First-principles data

PBEsol run on Rh6MoTa (space group P-6m2) finished: D(E) averaged from about 0.2 eV below to about 0.2 eV above EF = 0.704 states/eV per atom, Hill shear modulus = 155.1 GPa, modulus of elasticity (Hill average) = 396.7 GPa, elastic constant C11 = 516.3 GPa, elastic constant C12 = 187.9 GPa, elastic constant C13 = 180.4 GPa
LDA run on NbTa5 (space group P4/mmm) finished: D(E) averaged from about 0.2 eV below to about 0.2 eV above EF = 1.365 states/eV per atom
WC run on BaInCu2 (space group R3m) finished: D(E) averaged from about 0.2 eV below to about 0.2 eV above EF = 0.581 states/eV per atom, average vF = 4.691 10⁵ m/s
r2SCAN+SOC run on Ga4Sr3 (space group Immm) finished: D(E) averaged from about 0.2 eV below to about 0.2 eV above EF = 0.608 states/eV per atom